First-principles data

## In5Ni2Zr [I4/mmm]
AM05 results
remark: doubtful: it includes the strain energy of another functional's geometry
formation energy: -0.23 eV per atom

## Al3Pd5 [Cmmm]
r²SCAN results
formation energy: -0.84 eV per atom

## Cs2WI6 [Fm-3m]
PET-OMat-S (machine-learned potential) results
formation energy: -0.88 eV per atom

## Co2Ni3 [Cmmm]
PET-OMat-S (machine-learned potential) results
formation energy: 0.08 eV per atom

## Hf3ScAs2 [P-4m2]
PET-OMat-S (machine-learned potential) results
formation energy: -0.70 eV per atom

## CrRu3 [Pm-3m]
LAK results
formation energy: 0.27 eV per atom

## magnesium metastannate (MgSnO3) [P4mm]
PBEsol results
formation energy: -1.83 eV per atom

## InS3Sb [P3m1]
RPA@r2SCAN results
formation energy: -0.54 eV per atom

## C2Si2Sn [R3m]
LDA results
remark: doubtful: it includes the strain energy of another functional's geometry
formation energy: 0.32 eV per atom

## GePt6Si2 [Fmmm]
PBEsol results
formation energy: -0.61 eV per atom

## Ca2MgCu4Ga3 [P-4m2]
BLYP results
remark: doubtful: it includes the strain energy of another functional's geometry
formation energy: -0.32 eV per atom

## F6RhZn [P-3]
SevenNet-0 (machine-learned potential) results
formation energy: -1.65 eV per atom